First-principles data

MgO, defect pair of a nitrogen dopant on an oxygen site and a titanium dopant on a magnesium site, charge +2, spin 1/2, about C2v symmetry, nucleus: Mg with 5 O at 2.06 to 2.10 Å and 1 N at 2.25 Å, 2.25 Å from the atom with the most spin; r2SCAN on HSE06 geometries; ²⁵Mg nuclear quadrupole coupling constant 1.02 MHz; atomic spin population (Voronoi partitioning) -0.004 electrons
4H-CSi, defect pair of a beryllium dopant on a silicon site and a magnesium dopant on a silicon site, 4H polytype, charge 0, spin 1, on the hexagonal site of Si and the hexagonal site of Si, about C1 symmetry, nucleus: Mg with 4 C at 2.13 to 2.16 Å, part of the defect, 2.13 Å from the atom with the most spin; DD-PBE0 on HSE06 geometries (remark: may be spin-contaminated); ²⁵Mg nuclear quadrupole coupling constant -3.71 MHz; atomic spin population (Voronoi partitioning) 0.116 electrons
wurtzite AlN (P63mc), C on N's site next to Mg on Al's site, charge +1, spin 1/2, about C1 symmetry, nucleus: Mg with 3 N at 1.99 to 2.05 Å and 1 C at 2.37 Å, part of the defect, 2.37 Å from the atom with the most spin; HSE06 (remark: this charge is never the stable one); ²⁵Mg nuclear quadrupole coupling constant 16.1 MHz; EFG asymmetry parameter η 0.36; atomic spin population (Voronoi partitioning) 0.042 electrons; s-projected spin magnetization within the atom's PAW sphere 0.002 electrons; p-projected spin magnetization within the atom's PAW sphere 0.007 electrons; d-orbital spin population in the atom's PAW sphere 0.003 electrons
C (Fd-3m), Mg on C's site next to O on C's site, charge -1, spin 1/2, about Cs symmetry, nucleus: Mg with 1 O at 1.75 Å and 10 C at 1.84 to 2.56 Å, part of the defect, 2.55 Å from the atom with the most spin; DD-PBE0 on HSE06 geometries; ²⁵Mg nuclear quadrupole coupling constant 15.6 MHz; atomic spin population (Voronoi partitioning) 0.008 electrons